## breaking of the Ge-O bond in a cluster model of GeO, Ge(OH)-OGeOH, by HF with H3O⁺ participation in the aqueous phase, 3 further explicit waters, etchant at 1 mol/L, its parts already together, associative path
r²SCAN-D4/SMD//B3LYP-D4 results
remark: this method missed its lab check
Gibbs free energy of activation ΔG‡ at 25 °C for the greatest climb from the reactants or any previously reached minimum: 28.7 kJ mol⁻¹
lg(k/s⁻¹) per bond from Eyring theory at 25 °C and c(preassociated etchant) = 1 mol/L: 7.8

## oxidation of the In–As bond in In(OH)2(H2O)-AsH2 (a cluster model of InAs) by aqueous H2O2 in the presence of H3O⁺, 3 further explicit waters, etchant at 1 mol/L, its parts already together, a second alternative to the lowest path found, multistep oxidation
ωB97M-V/C-PCM//B3LYP-D4 results
remark: this method missed its lab check; probably too high, as this functional overestimates saddles with a long O-O bond; the metal has fewer neighbors than in many solids, so may react far more easily than its film; the metal may hold too few waters; ωB97M-V's barriers on metals are below measured ones
Gibbs free energy of activation ΔG‡ at 25 °C for the greatest climb from the reactants or any previously reached minimum: 121.1 kJ mol⁻¹